Computed values

ScIn(AsO4)2 (I-4m2), (101) surface, ending in Sc over 2 O, from the bulk band edges
functional: HSE06
electron affinity: 3.04 eV

As2S3O12 (P21/c), (001) surface, ending in O over 2 O, from the bulk band edges
functional: HSE06
electron affinity: 3.32 eV

triclinic KGdMo₂O₈, (011̄) slab, O-terminated, with 2 O beneath, from the bulk band edges
functional: r2SCAN
electron affinity: 3.94 eV

half-Heusler ScAuSn (F4̄3m, No. 216), (311) slab, terminated by half a layer of Au, with Sc beneath, from the bulk band edges
functional: HSE06
electron affinity: 3.15 eV

BiIn₂GaS₆ (P2₁/m, No. 11), (101̄) slab, terminated by S (out of InS), with In (out of InS) and S beneath, from the bulk band edges
functional: r2SCAN+rVV10
electron affinity: 4.25 eV

Sr₃(BO₃)As (P6₃/mmc, No. 194), (101̄1) slab, terminated by half a layer of As, with Sr beneath, from the bulk band edges
functional: r2SCAN
electron affinity: 0.74 eV

BaCaCr₂O₈ (P3̄m1, No. 164), (0001) slab, terminated by half a layer of Ba, with O beneath, from the bulk band edges
functional: HSE06
electron affinity: 2.55 eV

Ba₂CaV₂O₈ (R3̄m, No. 166), (011̄2) slab, O-terminated, with Ba beneath, from the bulk band edges
functional: r2SCAN
electron affinity: 2.47 eV